Simulation summary

DFT-PBEsol predicts that Cl substituting for B in YB6 [Pm-3m] (1 in 24) (remark: doubtful) has a substitutional energy of 3.81 eV.

DFT-r2SCAN gives CsSrTeF [P4/nmm] a volume of 31.9 Å^3/atom.

DFT-r2SCAN gives a neutral Mg vacancy (next to 1 Bi, 10 Mg and 1 Nb) in Mg14NbBi [P-6m2] (48-atom cell) a density of states within about 0.4 eV of the Fermi energy of 0.459 states/eV per atom.

DFT-HSE06 predicts that a neutral missing Ge atom (V_Ge) (next to 1 Ge and 3 Si) in Ge4Si3C3 [Cm] (30-atom simulation cell) has a calculated E_LUMO − E_HOMO of 0.000 eV.

BEEF-vdW predicts that Bi substituting for Sn (next to 6 S) in NbSnS3Se [P3m1] (1 in 6) has a density of states within about 0.4 eV of the Fermi energy of 0.438 states/eV per atom.

DFT-HSE06 predicts that Au2Zn3 [P-3m1] has a calculated energy band gap of 0.00 eV.

DFT-PBEsol predicts that the (100) facet of Rh4Pt5 [I4/mmm] (slab thickness = 8.2 Å) has a surface formation energy of 2.61 J/m2.

DFT-HSE06 predicts that NaLi2Ba3SbBi2 [Amm2] has a reciprocal of the direction-averaged inverse hole effective mass of 0.220 m_e and a Na3Ba3SbBi2–Li3Ba3SbBi2 mixing energy (P-62m endmembers as reference) of -0.707 meV atom⁻¹.

DFT-r2SCAN gives neutral H in an interstitial position (H_i) in Cu2MnZrS4 [Fmm2] (32-atom simulation cell) a net spin magnetic moment per cell of 1 Bohr magnetons and a maximum spin magnetic moment on a single atom of 4.263 Bohr magnetons.

optB88-vdW predicts that the (11-20) surface of TaMo2CN2 [P-6m2] (7.2 Å film) has a density of states within about 0.2 eV of the Fermi energy of 0.498 states/eV per atom.

DFT-PBEsol predicts that TiRuBi2O8 [Amm2] (remark: doubtful: the cell and its end members may not have kept one structure) has a RuBiO4–TiBiO4 mixing energy (Cmcm endmembers as reference) of -44.13 meV atom⁻¹.

r2SCAN+SOC predicts that Pb substituting for V in B2 VRu [Pm-3m] (1 in 16) (remark: doubtful: it includes the strain energy of another functional's geometry) has a substitutional energy of 1.92 eV.